Simulation summary

Within r²SCAN, an O atom (bonded to 2 In and 1 Ga; 2.34 Å from the defect) at interstitial H (charge +1; as a hydroxyl; nearest metals In at 2.5 Å, In at 2.6 Å, In at 2.7 Å, Zn at 2.9 Å and Ga at 3.2 Å) in amorphous InGaZnO4 of low density (4.75 g/cm³) (remark: such values missed their lab check; a learned potential made the glass) is found to have a ¹⁷O quadrupolar coupling constant C_Q of 4.91 MHz and a quadrupolar asymmetry of 0.34.